{"compound": "low-density non-crystalline InGaZnO4 (mass density 5.24 g/cm³)", "system": "O atom (bonded to 1 In and 2 Ga; 2.76 Å from the defect) at an O vacancy holding one H (charge -1; as H on metal; the missing O was bonded to 1 Ga and 2 Zn; nearest metals Zn at 1.3 Å, Zn at 1.6 Å, Ga at 1.7 Å, In at 3.1 Å and Zn at 3.5 Å)", "method": "LAK on r2SCAN geometries", "remark": "such values missed their lab check; a learned potential made the glass; metals trap two of the electrons, and in HSE06 such forms are almost never as stable as charge +1", "electric quadrupole coupling constant C_Q of the O-17 nucleus [MHz]": 5.45}